Computed values

p(2×2)-reconstructed Si(100) slab (initially adsorbate-free, tilted dimers) with HCl added at an areal density of 3.4 nm⁻², recoil ejection of Cl from the surface, Cl recoil perpendicular to and away from the surface, outermost site, 1 Cl–Si surface bond, cell area 1.18 nm², 0 K
functional: r2SCAN
remark: this method missed its lab check on differences between elements' cohesive energies
frozen-geometry removal energy E_rem of neutral Cl: 4.12 eV

zirconium nitride (space group No. 225), substitutional Li impurity at the Zr site, rich conditions defined by equilibrium with the elemental solids or by vacancy formation energies falling to zero, other intermetallic or compound phases disregarded
functional: PBEsol on r2SCAN geometries
remark: not checked against measurements
E_sol(Li), Zr-rich, μ_Li = E_bulk(Li): 1.13 eV
E_sol(Li), N-rich, μ_Li = E_bulk(Li): -1.85 eV

clean C54 TiSi2(001) surface, surface Ti atom (bonded to 8 Si, and to O of the adsorbate; level with the adsorbate-free surface's top heavy atom) beside intact adsorbed MeOH, adsorption density 0.64 nm⁻²
functional: r2SCAN+rVV10
remark: the thin slab distorts; the surface is metastable, as it has a lower form
Ti-Si bond length (min): 2.56 Å
Ti-Si bond length (max): 2.93 Å
titanium–oxygen bond distance to the adsorbate: 2.16 Å

In-Ga-Zn oxide (amorphous, 2:1:2 metal atomic ratio), O atom (neighbours Ga at 1.91 Å (which has 5 O), Zn at 1.99 Å (4 O), In at 2.17 Å (5 O), In at 2.30 Å (6 O)), pristine, quenched model 3, 1 eV broadening, energies calibrated against the measured ZnO peak
functional: LAK with a full core hole on r2SCAN geometries
remark: such values missed their lab check; a learned potential made the glass
O K-edge absorption onset at a cross section of 0.25 Mb: 532.47 eV
centroid energy of the O K-edge absorption spectrum between 528 and 548 eV: 538.32 eV
energy of the 1st of 2 peaks in the oxygen K-edge X-ray absorption spectrum: 535.2 eV
position of the 2nd of 2 oxygen K-edge absorption peaks: 538.2 eV

LiAg2Ge (space group Fm-3m)
functional: PBEsol
remark: not checked against measurements
Fermi surface area (both spin channels included): 26.2 Å⁻²
Fermi velocity averaged over the Fermi surface: 10.5 ×10⁵ m/s
density of states at the Fermi level: 0.244 states/(eV atom)

the gas-phase dissociative electron attachment e⁻ + Mo(C6H6)(CO) → Mo(C6H6)⁻ + CO
functional: PBE0-D3(BJ)//ωB97X-D3(BJ)
remark: not checked against measurements
thermochemical threshold at 0 K: 1.67 eV

B1 MgO, coherent (001) epilayer on VN substrate, SG I4/mmm
functional: r2SCAN+rVV10
remark: not checked against measurements
fractional contribution of oxygen to the valence band edge: 0.99
O-projected weight of the conduction band edge: 0.51
Mg-projected weight of the conduction band edge: 0.49

Si0.5Ge0.5(100)-(2×1), with one H on each dimer atom, after adsorbing 3.3 HF per nm², removal of one surface atom as SiF4(g), 1.23 nm² cell
functional: r2SCAN+rVV10
remark: not checked against measurements; a rebuilt layer, which a real surface needn't reach; an upper bound; one random arrangement of the alloy
lowest removal energy found among the sites, with any ligands supplied by the surface: 1.69 eV

cubic BAs (space group F-43m), Hf on B's site, charge +1, Hf relaxed off the site, no free-carrier scattering, 1e20 defects/cm³
functional: PBEsol (partly with r2SCAN force constants) + T-matrix and Boltzmann transport
remark: the same calculation in r2SCAN missed its lab check on dopants that give free carriers; from a small supercell, whose images affect the defect strongly
lattice thermal conductivity κL at 200 K: 106 W/(m·K)
lattice thermal conductivity κL at 400 K: 70.2 W/(m·K)
lattice thermal conductivity κL at 600 K: 57.7 W/(m·K)

the aqueous equilibrium [CeF3(H2O)3] + F⁻ ⇌ [CeF4(H2O)2]⁻ + H2O
functional: ωB97M-V/C-PCM//B3LYP-D4 with no outer waters
remark: the same calculation in ωB97M-V/SMD missed its lab check
base-10 logarithm of the binding constant K at 25 °C: 12.9

gaseous Ru(tfac)2(CO)2, from the crystal with space group P-1, 2 formula units per primitive cell, an ordered model of a disordered crystal
functional: rev-vdW-DF2
dipole moment μ: 0.58 D
lowest harmonic frequency: 15 1/cm
⟨Ru–C⟩: 1.868 Å
⟨Ru–O⟩: 2.062 Å

InGaZnO4 (amorphous, low density, 4.75 g/cm³), Ga atom (bonded to 4 O at 1.83 to 1.88 Å), pristine structure from quench run 5
functional: HSE06 on r2SCAN geometries
remark: such values missed their lab check; a learned potential made the glass
C_Q (e²qQ/h) of ⁷¹Ga: -21.4 MHz

Nb(N(CH3)2)4 adsorbed on Si-terminated NbSi2(10-12)
functional: rev-vdW-DF2
net atoms-in-molecules (AIM) charge of the adsorbate: -0.53 e
change in work function due to adsorption of one adsorbate per 2.05 nm²: -1.33 eV
upper end of the adsorbate's harmonic vibrational spectrum: 3055 1/cm

polar orthorhombic (Pca21) Hf0.5Zr0.5O2, biaxially strained (+2%) (111) film, single Hf16Zr16O64 SQS, coherent polarization reversal by exchange of the polar and nonpolar spacer layers
functional: LDA
remark: the same calculation in r2SCAN+rVV10 missed its lab check; another path to the same state is lower; real films switch at far lower fields
intrinsic coercive field from the maximum slope of the switching path, forward: 18.4 MV/cm
Ec (intrinsic, max. path slope, backward): 18.2 MV/cm

α-quartz silica, S-vacancy pair (S(O)–V(O)), N↑ − N↓ equivalent to 1 μB at q = +1 and 0 μB at q = 0, higher-lying local minimum at q = +1
functional: HSE06
remark: one charge is never the lowest (negative U); such barriers missed their lab check, and real ones can be far lower
classical hole trapping barrier from configuration-coordinate potential energy curves, defect charge 0 before capture: 0.14 eV
Marcus barrier for valence-band hole capture by the 0 charge state: 0.09 eV

gaseous In(MeCp)Me⁺, singlet, cation of: methyl(methylcyclopentadienyl)indium
functional: ωB97X-D3(BJ)
vibrational zero-point energy: 4.048 eV

pentatitanium trisilicide (space group No. 193), Ta diffusion by exchange with a vacancy, Ti-site substitutional–vacancy pair, vacancy also on the Ti site
functional: RPBE on r2SCAN geometries
remark: not checked against measurements; activation energies built on it missed their lab check
Em along [001]: 2.88 eV
upper-bound activation energy for migration in three dimensions: 3.63 eV
energy of the highest solute–vacancy exchange transition state above the lowest-energy solute–vacancy pair: 2.07 eV

gas-phase ion-pair formation e⁻ + 1,2,4,5-C6H2F4 → C6H2F3⁺ (SMILES Fc1[c]cc(F)c(F)c1) + F⁻ + e⁻, parent molecule: 1,2,4,5-tetrafluorobenzene
functional: r2SCAN-D4//ωB97X-D3(BJ)
remark: not checked against measurements
thermochemical threshold at 0 K: 10.93 eV

In-Ga-Zn oxide (amorphous, 5:1:3 metal atomic ratio), O atom (bonded to 2 In and 1 Zn; to 1 In and 2 Zn without the defect; 2.85 Å from the defect) at interstitial H (charge -1; as a hydroxyl; nearest metals Zn at 2.4 Å, In at 2.6 Å, Zn at 2.6 Å, In at 2.7 Å and Zn at 2.9 Å)
functional: HSE06 on r2SCAN geometries
remark: such values missed their lab check; a learned potential made the glass; it may ionize in a larger cell; metals trap two of the electrons, and in HSE06 such forms are almost never as stable as charge +1; includes a lasting rearrangement of the glass
oxygen-17 quadrupolar coupling C_Q: -4.20 MHz

an isolated pair of neutral Ar and Re atoms, lowest electronic state found, relative to the separate atoms
functional: scalar-relativistic Hartree-Fock
remark: not checked against measurements; lacks spin-orbit coupling, which matters here
interaction energy ΔE_int at 2.8 Å: 0.709 eV
interaction energy ΔE_int at 3 Å: 0.462 eV
interaction energy ΔE_int at 3.25 Å: 0.269 eV
interaction energy ΔE_int at 3.5 Å: 0.155 eV

4H-silicon carbide, interstitial Co, 4H polytype, charge +1, spin 1, about C3v symmetry, nucleus: Si with 4 C at 1.86 to 1.93 Å and 1 Co at 2.52 Å, 2.52 Å from the atom with the most spin, mean of 3 alike
functional: PBEsol on HSE06 geometries
Voronoi spin population of the atom: 0.004 electrons

ZrO2:In (Pca2₁, 6.25% cation-site substitution, 1.56% of O sites vacant for charge balance), (001) film, in-plane biaxial strain -2%, a single quasi-random Zr30In2O63 configuration
functional: LDA
remark: not checked against measurements
average clamped static dielectric constant: 23.2
static dielectric constant normal to the film at fixed strain: 26.3
average high-frequency dielectric constant ε∞: 5.44
clamped static relative permittivity along a (long axis): 19.6
clamped static relative permittivity along b: 23.8
clamped static relative permittivity along the polar axis c: 26.3

isolated Mo⁰–Ta⁰ atom pair, lowest state found, E(AB) − E(A) − E(B)
functional: scalar-relativistic PBE0
remark: not checked against measurements
interaction energy ΔE_int at 0.35 Å: 10255.3 eV
interaction energy ΔE_int at 0.4 Å: 7023.8 eV
interaction energy ΔE_int at 0.45 Å: 4916.7 eV
interaction energy ΔE_int at 0.5 Å: 3456.0 eV
interaction energy ΔE_int at 0.6 Å: 1816.4 eV
interaction energy ΔE_int at 0.7 Å: 1030.4 eV

YMoC2 (space group Pnma), r2SCAN structure, axes b < a < c
functional: PBEsol + Boltzmann transport with a constant mean free path
remark: the same calculation in r2SCAN missed its lab check; the mean Hall coefficient's sign depends on the scattering that is assumed
low-field Hall coefficient R0 for H ∥ a at T = 295 K: 0.973 ×10⁻¹⁰ m³/C
weak-field ordinary Hall coefficient at 295 K with the magnetic field along the b axis: -6.82 ×10⁻¹⁰ m³/C
low-field ordinary RH (295 K, H ∥ c): 5.35 ×10⁻¹⁰ m³/C
direction-averaged ordinary low-field Hall coefficient RH at 295 K (negative for electrons): -0.164 ×10⁻¹⁰ m³/C